1. Si, interstitial Si, charge +1, spin 1/2, about C3v symmetry, nucleus: Si with 5 Si at 2.35 to 2.52 Å, 2.52 Å from the atom with the most spin, mean of 3 alike: HSE06 (remark: this charge is never the stable one; the isotropic part lacks core polarization) weakest principal silicon-29 hyperfine coupling -2.24 MHz, ²⁹Si A-tensor principal component of second-largest magnitude -3.16 MHz, silicon-29 hyperfine interaction along the principal axis of strongest coupling -4.65 MHz
2. Ag (space group Fm3̄m, #225), Ru_Ag at the (111) CTB: PBEsol on r2SCAN geometries (remark: not checked against measurements; this method finds another magnetic state) ΔE_seg (site adjacent to the fault plane, nearest position, negative = segregation favored) 0.053 eV, minimum segregation energy among sites near the fault, negative if attractive 0.030 eV
3. Mo adatom on free-standing monolayer h-BN: HSE06 (remark: such sites, shapes and spins missed their lab check) total spin moment, charge state -1 5 μ_B, shortest Mo–B interatomic distance at charge -1 4.18 Å, Bader charge on Mo (q = -1) -0.71 e
4. Ge, Mg interstitial defect, defects of charge +2 at 1 × 10²⁰ cm⁻³, no scattering by free electrons or holes: HSE06 (partly with r2SCAN force constants) + T-matrix and Boltzmann transport (remark: the same calculation in r2SCAN missed its lab check on dopants that give free carriers) k_L (T = 200 K) 80.3 W/m-K, k_L (T = 400 K) 40.1 W/m-K, k_L (T = 600 K) 26.9 W/m-K
5. amorphous InGaZnO_x (In/Ga/Zn molar ratio 4/1/1), O atom (bonded to 3 In and 1 Zn; 3.83 Å from the defect) at interstitial H (charge -1; as H on metal; nearest metals In at 1.7 Å, In at 2.1 Å, In at 3.1 Å, Ga at 3.2 Å and Ga at 3.4 Å): r2SCAN (remark: not checked against measurements; a learned potential made the glass; usually not the lowest form at this charge; without the cell's charged background, about 0.2 eV higher per unit of positive charge; with the core hole its sign may differ) initial-state ΔBE(O 1s) vs. the O mean in the defect-free film -0.35 eV, defect-induced initial-state shift in the O 1s binding energy of the same atom -0.16 eV
6. CH₂* + O* → CH* + OH* on Co(0001): optB88-vdW//rev-vdW-DF2 (remark: not checked against measurements) surface reaction energy ΔE, each adsorbate in its own cell -0.08 eV
7. antipolar Pbca HfO₂ co-doped with 6.25% La on the cation sublattice and 3.12% F on the anion sublattice, unstressed, disorder represented by a single Hf₃₀La₂O₆₂F₂ quasirandom cell: r2SCAN+rVV10 unit-cell volume per cation site 33.72 Å3
8. InGaZnO4 (space group P2/m), Ga on Zn's site next to a vacancy of Zn, Ga and Zn ordered in rows, charge 0, spin 1/2, about Cs symmetry, nucleus: O with 1 Zn at 2.02 Å and 3 In at 2.15 to 2.19 Å, 2.71 Å from the atom with the most spin: r2SCAN on HSE06 geometries (remark: this charge is never the stable one; in a test radical the isotropic part was over 25% off the all-electron value) ¹⁷O hyperfine coupling (A_xx + A_yy + A_zz)/3 -3.29 MHz, uniaxial hyperfine constant b of the oxygen-17 nucleus (A∥ = a + 2b) -11.5 MHz
9. Mo (110), bare, reaction HfCl4 → HfCl3* + Cl* at a full inhibitor layer of bis(dimethylamino)dimethylsilane (bound by SiMe2(NMe2)2 → SiC6H17N2* + ½ H2; 2.0 per nm²), 1.54 nm² supercell, gas pressure 10 Pa: transition-state theory on r2SCAN+rVV10 (remark: not checked against measurements; from a constrained structure, not a true saddle; the inhibitors move aside, over an unknown barrier; the top may be a constrained point on the way into the layer; with estimated vibrations) log10 of the site-normalised net rate (s⁻¹) at 150 °C, parallel reactions not considered -2.2, log10 of the site-normalised net rate (s⁻¹) at 250 °C, parallel reactions not considered -1.8, log10 of the site-normalised net rate (s⁻¹) at 350 °C, parallel reactions not considered -1.4
10. monoclinic HfO2 (space group P21/c), interstitial Li, charge +1, no free-carrier scattering, 1e20 defects/cm³, averaged over directions: PBEsol (partly with r2SCAN force constants) + T-matrix and Boltzmann transport (remark: the same calculation in r2SCAN missed its lab check on dopants that give free carriers; the defect's scattering is probably a little low; the host's anharmonic force constants fit less well than usual) κ_lat at room temperature with defect-induced IFC changes alone (defect mass set to zero) 12.2 W/m-K
11. SiHCl3 adsorbed on bare Cu(111), coverage 1.14 per nm², intact: r2SCAN+rVV10 (remark: at best metastable, as a reacted form is lower in r2SCAN+rVV10) nearest nonbonded approach of adsorbate Cl to surface Cu 3.17 Å, largest adsorption-induced change in Si-Cl bond length 0.003 Å, largest adsorption-induced change in Si-H bond length 0.001 Å
12. (0001)-oriented wurtzite Al₀.₆₇Sc₀.₃₃N between shorted (001)-oriented vanadium electrodes, 8 cation planes thick, ordered alloy with zigzag chains of the rarer cation, bcc V strained to fit the film, single domain, planes counted from the interface that the polarization points away from: r2SCAN+rVV10 (remark: not checked against measurements; the electrode is strained by up to 5.4%; an interface reacted) average Bader charge of the cations in cation plane 1 1.70 e, average Bader charge of the cations in cation plane 2 2.23 e, average Bader charge of the cations in cation plane 3 2.23 e, average Bader charge of the cations in cation plane 4 2.23 e, average Bader charge of the cations in cation plane 5 2.23 e, average Bader charge of the cations in cation plane 6 2.23 e
13. (1 0 0) antiphase boundary with Ru excess and displacement vector 1/2[1 1̄ 1] in CsCl-structured RuAl: PBEsol + Landauer transport (remark: the same calculation in r2SCAN missed its lab check on pure metals' clean boundaries) specific resistance 3.54 fΩ m², mean reflection coefficient for electrons 81.9 %, area-normalized Landauer conductance 0.2314 ×10¹⁵ S/m²
14. Na₂AuSn₃ (space group P6₃/mmc, #194), r²SCAN geometry: LAK (ρ₀λ)_a, constant mean free path 77.5 ×10⁻¹⁶ Ω m², c-axis ρ₀λ figure of merit in the constant-mean-free-path approximation 89.8 ×10⁻¹⁶ Ω m², product of bulk resistivity and electron mean free path ρ_0λ (constant λ, conductivity averaged over directions) 81.2 ×10⁻¹⁶ Ω m²
15. gaseous InH2(NH2)⁺, doublet, cation of: amidodihydridoindium: ωB97X-D3(BJ) E_ZPE 0.975 eV, lowest harmonic wavenumber ν̃_min 61 1/cm, highest harmonic frequency ω_max 3541 1/cm
16. elementary step Al(C₂H₅)Cl₂* + * → Al(C₂H₅)Cl* + Cl* on Al₃Ti(110) with Al termination: harmonic transition-state theory on optB88-vdW//rev-vdW-DF2 (remark: the same calculation in rev-vdW-DF2 missed its lab check on barriers) log10 k_fwd (s⁻¹) at 200 °C 10.6, log10 k_fwd (s⁻¹) at 300 °C 11.0, log10 k_fwd (s⁻¹) at 400 °C 11.3, log10 k_b (s⁻¹ per site, unit coverages) at 300 °C 12.5, base-10 logarithm of the reactive sticking coefficient at 300 °C 0.0
17. elementary step Ir(CH₃CH(CH₂)CH₃)(CO)₃* → Ir(CO)₃* + CH₃CH(CH₂)CH₃* over Al–Ir-terminated IrAl(110): harmonic transition-state theory on RPBE//rev-vdW-DF2 (remark: a lower path, on which other bonds change too, may exist) log10 k_fwd (s⁻¹) at 200 °C -1.0, log10 k_fwd (s⁻¹) at 300 °C 1.5, log10 k_fwd (s⁻¹) at 400 °C 3.2, log10 k_b (s⁻¹ per site, unit coverages) at 300 °C -2.4
18. gaseous MoO2(NH2)2, name: diamidodioxomolybdenum: binary-encounter-Bethe (BEB) theory on Hartree-Fock orbitals with an ωB97M-V threshold (remark: not checked against measurements; Hartree-Fock's electronic state may differ from DFT's) total electron-impact ionization cross section at 10 eV 0.0176 Å², total electron-impact ionization cross section at 12 eV 0.246 Å², total electron-impact ionization cross section at 15 eV 0.960 Å², total electron-impact ionization cross section at 20 eV 3.04 Å², total electron-impact ionization cross section at 30 eV 6.55 Å², total electron-impact ionization cross section at 50 eV 9.86 Å²
19. wurtzite ZnO (space group P63mc), N on O's site next to a vacancy of O, charge +2, spin 1/2, about Cs symmetry, nucleus: Zn with 1 N at 1.88 Å and 2 O at 1.89 Å, 1.88 Å from the atom with the most spin: HSE06 ⁶⁷Zn quadrupolar coupling constant C_Q 67.8 MHz, electric field gradient asymmetry parameter 0.23, local spin population from Voronoi analysis 0.011 electrons, local s-channel spin population (PAW-sphere projection) -0.009 electrons, site-projected net spin of p character (PAW sphere) -0.009 electrons, d-orbital spin population in the atom's PAW sphere 0.030 electrons
20. abstraction reaction GeH₄ + Cl → GeH₃ + HCl in the gas phase: collision theory for hard spheres 5 Å across (remark: not checked against measurements; no saddle was found, and the real rate may be far lower) base-10 logarithm of an upper limit to the limiting high-pressure rate constant k_∞ in cm³ molecule⁻¹ s⁻¹ at 100 °C -9.3, base-10 logarithm of an upper limit to the limiting high-pressure rate constant k_∞ in cm³ molecule⁻¹ s⁻¹ at 200 °C -9.3, base-10 logarithm of an upper limit to the limiting high-pressure rate constant k_∞ in cm³ molecule⁻¹ s⁻¹ at 300 °C -9.3, base-10 logarithm of an upper limit to the limiting high-pressure rate constant k_∞ in cm³ molecule⁻¹ s⁻¹ at 400 °C -9.2
21. a-Al₂O₃ (7.2 OH/nm²), tetrakis(dimethylamido)molybdenum adsorbed on a full inhibitor layer of acetylacetone (enol) (bound by Hacac + OH* → C5H7O2* + H2O; 3.6 per nm²), less one molecule per cell,, 1.11 nm² supercell: r2SCAN+rVV10 (remark: not checked against measurements; one patch of a glass that a learned potential made; the slab has a lower form) ΔE_ads for the molecularly adsorbed state (negative = stable) -0.76 eV
22. gas-phase reaction Al(allyl)Cl2 → AlCl2 + allyl: ωB97M(2)//PBE0-D3(BJ) (remark: not checked against measurements) bond dissociation enthalpy at 298 K 282.7 kJ mol⁻¹
23. pair of W(110) electrodes separated by amorphous HfO₂, O atom (bonded to 2 Hf at 1.88 to 2.03 Å with an angle of 114°; 3.6 Å into the amorphous HfO2 from the electrode's outer plane) in a stack: LAK ΔSCF on r2SCAN geometries (remark: atoms' shifts narrowly missed their lab check; one small model of the interface; the stack has a lower, rebuilt form; the oxide's binding energies are probably too high) BE(O 1s) from the Fermi level after calibration against a single measured line 530.50 eV
24. Os (space group P6₃/mmc, #194), substrate-free layer, 1.1 nm thick, parallel to the (112̄0) plane, 8 ML thick: PBEsol on rescaled r2SCAN geometries (remark: this method missed its lab check on elements' work functions; the relaxation wasn't fully converged) work function Φ 4.86 eV